Simulation summary

| compound | system | method | remark | ¹⁷O quadrupolar coupling constant C_Q [MHz] |
|---|---|---|---|---|
| amorphous In-Ga-Zn-O (In:Ga:Zn = 1:2:1) | O atom (bonded to 1 In, 1 Ga and 2 Zn; 2.86 Å from the defect) at an O vacancy holding one H (charge +1; as H on metal; the missing O was bonded to 3 Ga; nearest metals Ga at 1.9 Å, Ga at 2.3 Å, Ga at 2.3 Å, Zn at 2.5 Å and Ga at 3.4 Å) | LAK on r²SCAN geometries | such values missed their lab check; a learned potential made the glass | -3.49 |